First-principles data

amorphous InGaZnO4 of low density (4.75 g/cm³), In atom (bonded to 5 O; 3.63 Å from the defect) at an O vacancy holding one H (charge -1; as H on metal; the missing O was bonded to 3 In; nearest metals In at 2.0 Å, In at 2.6 Å, In at 2.9 Å, Zn at 3.1 Å and In at 3.6 Å); LAK on r²SCAN geometries (remark: such values missed their lab check, which had only other elements; a learned potential made the glass; metals trap two of the electrons, and in HSE06 such forms are almost never as stable as charge +1); ¹¹⁵In NQCC (C_Q) 337 MHz